* Nb2O5 (Pmmn): PBE+D3(BJ) ΔE (vs. Pbam phase) -75.06 meV atom⁻¹
* PbZrO3 (No. 62): GGA-PBEsol ΔE (vs. Pbam phase) 6.92 meV atom⁻¹